First-principles data

Ba2LaCu2NbO8 (space group I4/mcm) / PBE0 / calculated least direct gap: 3.79 eV / calculated band gap with spin-orbit coupling: 3.18 eV / density: 6.68 g/cm³ / energy above competing phases: -12 meV/atom